Computed values

Task: estimate the r²SCAN result for a neutral Ti-on-W antisite in Nb2WTiC4 (R3m) (32-atom cell, from the pure elements).
Answer: formation energy -2.8 eV

Q: What does MS0 give for a neutral vanadium-site vacancy in SrHfV2O8 (P-1) (36 atoms per supercell, pure elements as reference) (remark: doubtful: it includes the strain energy of another functional's geometry)?
A: The formation energy is 11.8 eV.

Task: estimate the PET-MAD-S 1.6 (machine-learned potential) result for a neutral W-site vacancy in Zr2WTi2C5 (R3m) (40 atoms per supercell, pure elements as reference).
Answer: formation energy 4.0 eV

Task: estimate the GGA-PBEsol result for a neutral U-site vacancy in UIrSn (P-62m) (27 atoms per supercell, pure elements as reference).
Answer: formation energy 1.3 eV